Simulation summary

Compound & Symmetry & System & Method & Volume [Å³ per atom] \\
\hline
ordered CdHf$_{0.5}$Ti$_{0.5}$O$_3$ & R3 & ε_[0001] = -3%, uniaxial & PET-OMat-S (machine-learned potential) & 12.7 \\
Sr3As2 & Immm & - & DFT (PBEsol) & 39.0 \\
In$_4$Ga$_3$N$_6$Sb & R3m & - & SevenNet-l3i5 (machine-learned potential) & 16.2 \\
Fr$_2$NiF$_6$ & Fm$\bar{3}$m & - & PET-MAD-S 1.6 (machine-learned potential) & 20.0 \\
LuS2 & P21/c & - & DFT (PBEsol) & 18.3 \\
Nb5C4N & R-3m & - & DFT (PBEsol) & 10.9 \\
Sc$_4$RuFe & I422 & at 4 gigapascals & r2SCAN meta-GGA & 18.4 \\
ordered In$_{0.625}$Ga$_{0.375}$As$_{0.625}$Sb$_{0.375}$ & R3m & - & PET-OMAD-S (machine-learned potential) & 28.5 \\